DFT results

DFT-HSE06 run on zinc-blende gallium arsenide, H_i-N_As finished: transition level above valence band (+1/0) = 1.01 eV, transition level below conduction band (+1/0) = 0.33 eV
r2SCAN+rVV10 with HSE06 band edges run on praseodymium oxybromide (P4/nmm), point defect O_Br (remark: 4f levels left out) finished: transition level above valence band (+1/0) = 1.43 eV, transition level below conduction band (+1/0) = 4.10 eV, transition level above valence band (0/-1) = 2.08 eV, transition level below conduction band (0/-1) = 3.45 eV